DFT results

According to DFT-r2SCAN, ScIrAl (space group P-62m, #189) has a N_3d(E_F) of Sc in states/(eV·Sc atom) of 0.79, a N_5d(E_F) of Ir in states/(eV·Ir atom) of 0.35 and a N_3p(E_F) of Al in states/(eV·Al atom) of 0.49.